Q: What does r²SCAN give for an O atom (bonded to 2 Ga and 1 Zn; 3.76 Å from the defect) at interstitial H (charge -1; as H on metal; nearest metals In at 1.7 Å, Zn at 3.2 Å, Ga at 3.4 Å, Ga at 3.7 Å and Zn at 3.8 Å) in InGaZnO4 (amorphous, low density, 4.75 g/cm³) (remark: such values missed their lab check; a learned potential made the glass; usually not the lowest form at this charge)?
A: The quadrupole coupling C_Q of ¹⁷O is -4.42 MHz and the field-gradient asymmetry η is 0.82.